Calculated properties

Task: estimate the r2SCAN+U result for FeLa2NaO6 (P2_1/c, #14).
Answer: formation energy from the elements -2.66 eV/atom

Task: estimate the RPBE result for the (010) face of Al8Au3 (Cmmm, #65) (slab: large).
Answer: RPBE adsorption energy of O -2.19 eV